Simulation summary

bare monoclinic ZrO2(-111), surface Zr atom (bonded to 6 O, and to Cl of the adsorbate; 1.4 Å below the adsorbate-free surface's top heavy atom; one of 3 alike) beside intact adsorbed Si2Cl6, coverage 0.75 per nm² by r²SCAN ΔSCF on r²SCAN+rVV10 geometries (remark: its lab check passed, but had no case like this; at best metastable, as a reacted form is lower; less sure for a transition metal in a compound) => Zr 3d5/2 relative binding energy (substrate line set to zero) 0.06 eV, Zr 3d5/2 BE shift from the substrate line (initial-state part only) 0.04 eV, relaxation contribution to the Zr 3d5/2 chemical shift with respect to the substrate peak 0.02 eV